First-principles data

* LuZn<sub>2</sub> [Imma, orthorhombic]: DFT (r2SCAN) shear modulus of elasticity 53.3 GPa, Young's modulus (Y) 131 GPa
* CaMn<sub>2</sub>B<sub>6</sub> [Immm, orthorhombic]: DFT-PBE formation energy per atom -0.4 eV atom⁻¹